Calculated properties

Within r²SCAN+rVV10, wurtzite GaN with P on 8.33% of the anion sites (stress-free, Ga48P4N44 cell) (remark: not checked against measurements) is found to have a thickness-mode electromechanical coupling coefficient kt² of 1.3 %.